1. NbRuCoPt (#47): PET-OMat-S (machine-learned potential) E_f -0.35 eV atom⁻¹
2. Pd₃Te₂ (#63): DFT (r2SCAN) E_f -0.34 eV atom⁻¹
3. Pb4CdSe2Te3 (R3m): DFT (r2SCAN) E_f -0.55 eV atom⁻¹
4. Ag₂CdGeSeTe₃ (#40): DFT (LDA) (remark: doubtful: it includes the strain energy of another functional's geometry) E_f 0.02 eV atom⁻¹
5. HgInGa₄Se₈ (#111): hybrid DFT (HSE06) (remark: doubtful: it includes the strain energy of another functional's geometry) E_f -0.57 eV atom⁻¹
6. SnSeS (#127): mBEEF E_f -0.09 eV atom⁻¹
7. Li₂MgHgF₆ (#123): r2SCAN+D4 (remark: doubtful: it includes the strain energy of another functional's geometry) E_f -2.52 eV atom⁻¹
8. Nb3Se (Pm-3n): MS-B86bl E_f -0.19 eV atom⁻¹
9. NiTiO3 (R-3), R-3 order with 62% unlike pairs: DFT (PBEsol) (remark: not the ground state) E_f -2.12 eV atom⁻¹; vs expt.: NiTiO3 (trigonal): formation enthalpy -1202.1 kJ/mol (298 K)
10. Zn₂SnGeS₆ (#146): rev-vdW-DF2 E_f -0.51 eV atom⁻¹
11. Sc₅Al (#189): PET-MAD-S 1.6 (machine-learned potential) E_f -0.11 eV atom⁻¹
12. Rb2InBiBr6 (R3): PET-OMat-S (machine-learned potential) E_f -1.31 eV atom⁻¹
13. TaNbO4 (R3m): rVV10 E_f -2.41 eV atom⁻¹
14. MgZn3Hg2S6 (P1): AM05 (remark: doubtful: it includes the strain energy of another functional's geometry) E_f -0.63 eV atom⁻¹
15. Mg2V3O8 (C2/m): vdW-DF2 (remark: doubtful: it includes the strain energy of another functional's geometry) E_f -2.82 eV atom⁻¹
16. TaNbNi (#129): SevenNet-l3i5 (machine-learned potential) E_f -0.18 eV atom⁻¹